First-principles data

Zn2MgSr5 (Fmmm), La-on-Sr substitution (9-fold site), 1 in every 20 substituted; BEEF-vdW (remark: doubtful: it includes the strain energy of another functional's geometry); substitutional energy 0.30 eV
InNaSi2O6(001) surface (C2/c), 7.7 Å thick; HISS; calculated minimum direct band gap 3.742 eV
Nb5Ta4Hf(101) surface (P4/mmm), 6.4 Å thick; GGA-PBEsol; WF 3.90 eV
Zn8Cu3Sr3 (Immm), Al-on-Zn substitution (4-fold site), with 6.25% aluminum; r²SCAN; N(E) within ~0.4 eV of EF 0.416 states/eV per atom